Calculated properties

crystal  case  method  remark  result
amorphous HfO2 with 6.7×10¹⁴ OH/cm²  reaction Hf(NEtMe)4 → HfC12H32N4(H)* (in which the surface's O-H bond parts, with what it took from the surface in brackets; Hf(NEtMe)4 = tetrakis(ethylmethylamido)hafnium), A = 1.19 nm² per cell  rev-vdW-DF2//r2SCAN+rVV10  r2SCAN+rVV10 missed its lab check on barriers; crowded by its periodic images; includes a rearrangement of the surface; one patch of a glass that a learned potential made  activation barrier from the adsorbed state 0.57 eV
bare TiN(100)  reaction [C4H9S]* + InMe3 → Me* + [C4H9S]InMe2 (InMe3 = trimethylindium) at a full inhibitor layer of butanethiol (bound by BuSH → C4H9S* + ½ H2; 5.6 per nm²), 1.78 nm² cell  r2SCAN+rVV10  not checked against measurements; other bonds change too; the reference layer relaxed to a lower form  reaction energy from the separated reactants to the separated products 1.13 eV
disordered RuO2 layer on Ru(0001), with 3.8 OH per nm² (a model of ruthenium's native oxide)  reaction C4H12NSi* + H2 → C4H13NSi + H* at a full inhibitor layer of bis(dimethylamino)dimethylsilane (bound by SiMe2(NMe2)2 + H* → SiC4H12N* + C2H7N; 1.9 per nm²), 1.57 nm² cell  r2SCAN+rVV10  one patch of a glass that a learned potential made; the reference surface relaxed to a lower form  final-state (FS) bond length of the new H–O bond 0.98 Å
amorphous SiO2 with 4.1×10¹⁴ OH/cm²  tricarbonyl(trimethylenemethane)ruthenium adsorbed on a full inhibitor layer of phenol (bound by phenol + OH* → C6H5O* + H2O; 4.1 per nm²), 1.45 nm² surface unit cell, gas-phase pressure of 10 Pa  transition-state theory on optB88-vdW//r2SCAN+rVV10  not checked against measurements; one patch of a glass that a learned potential made; the slab has a lower form; with estimated vibrations  log10 θeq of the intact molecule at 250 °C, neglecting reactions -7.4
amorphous Al2O3 with 7.2×10¹⁴ OH/cm²  reaction C10H23Si* + H2 → C10H24Si + H* at a full inhibitor layer of (dimethylamino)dimethyl(octyl)silane (bound by SiMe2(nOct)(NMe2) + H* → SiC10H23* + C2H7N; 2.7 per nm²), A = 1.11 nm² per cell  r2SCAN+rVV10  this method missed its lab check on layers' densities and losses; one patch of a glass that a learned potential made; the slab has a lower form  ΔEr for forming the adsorbed products from the non-interacting reactants 1.00 eV; reaction energy from the separated reactants to the separated products 2.04 eV; desorption energy of the gaseous by-product 1.04 eV
Mo(110), with half a layer of O in threefold hollows (2×1)  full inhibitor layer of aniline (bound by aniline → C6H6N* + ½ H2), 1.82 nm² cell, 3.9 molecules per nm²  rev-vdW-DF2//r2SCAN+rVV10  r2SCAN+rVV10 missed its lab check on layers' densities and losses  reaction energy per molecule, averaged over the layer -1.10 eV
CoSi2(111) (bare, Si-Co-Si termination)  reaction [C4H9S]* + MoCl5 → Cl* + [C4H9S]MoCl4 at a full inhibitor layer of butanethiol (bound by BuSH → C4H9S* + H*; 3.6 per nm²), A = 1.10 nm² per cell  rev-vdW-DF2//r2SCAN+rVV10  not checked against measurements; the adsorbed precursor is ionized, so this holds only at about one per cell  activation barrier from the adsorbed state 1.89 eV
Cu2O(100) with 5.6 bridging OH per nm² (a model of copper's native oxide), carrying the product of O-H* + MoO2Br2 → O-MoO2Br* + HBr  reaction MoO2Br* + H2 → MoHO2* + HBr, 1.43 nm² cell  optB88-vdW//r2SCAN+rVV10  not checked against measurements  activation barrier from the adsorbed state 1.50 eV; apparent activation energy relative to the separated reactants 1.39 eV; ΔEr for forming the adsorbed products from the non-interacting reactants 1.11 eV; reaction energy from the separated reactants to the separated products 1.47 eV; desorption energy of the gaseous by-product 0.35 eV
β-Si3N4(0001) with 6.0 OH and 6.0 NH per nm², carrying the product of O-H* + Mo(NtBu)2(NMe2)2 → O-Mo(NtBu)2(NMe2)* + HNMe2  H2 adsorbed, A = 1.50 nm² per cell  ωB97M-V//r2SCAN+rVV10  not checked against measurements; the precursor's own reaction is doubtful; the slab has a lower form  molecular adsorption energy, E(surface + molecule) − E(surface) − E(molecule) -0.09 eV
wurtzite CoO(0001) with 5.7 bridging OH per nm² (a model of cobalt's native oxide)  reaction O-H* + HfCp2Me2 → O-Hf(C5H5)2Me* + CH4 (HfCp2Me2 = bis(cyclopentadienyl)dimethylhafnium), 1.40 nm² cell, gas at 10 Pa  transition-state theory on r2SCAN+rVV10  this method missed its lab check on sticking probabilities; an approximate top, which may be no true saddle; the saddle covers only part of the step  Arrhenius activation energy Ea with the adsorbed state as initial state, T = 250 °C 0.48 eV; base-10 logarithm of the Arrhenius A factor for reaction from the adsorbed precursor state in s⁻¹ at 250 °C 11.4; log10 k_fwd (k_fwd in s⁻¹, adsorbed reactant) at 250 °C 6.8; log10 of the reverse rate constant in s⁻¹ at 250 °C -6.0; base-10 logarithm of the reactive sticking coefficient, 250 °C -3.6
pristine Ru(0001)  reaction C8H20NSi* → CH2* + C7H18NSi* at a full inhibitor layer of butyl(dimethylamino)dimethylsilane (bound by SiMe2(nBu)(NMe2) → SiC8H20N* + ½ H2; 1.9 per nm²), A = 1.57 nm² per cell  RPBE//r2SCAN+rVV10  r2SCAN+rVV10 missed its lab check on layers' densities and losses; the products may lie far above their lowest places  ΔEr (products adsorbed on the surface) 0.30 eV
pristine Cu(100)  bis(ethylcyclopentadienyl)ruthenium adsorbed on a full inhibitor layer of aniline (bound by aniline → C6H6N* + ½ H2; 3.9 per nm²), less one molecule per cell,, A = 1.01 nm² per cell  transition-state theory on rev-vdW-DF2//r2SCAN+rVV10  not checked against measurements; crowded by its periodic images; with estimated vibrations  Arrhenius E_des for intact molecular desorption at 250 °C 0.68 eV; 150 °C rate constant for desorption as the intact molecule, as log10(k/s⁻¹) 10.1; 250 °C rate constant for desorption as the intact molecule, as log10(k/s⁻¹) 11.7; 350 °C rate constant for desorption as the intact molecule, as log10(k/s⁻¹) 12.7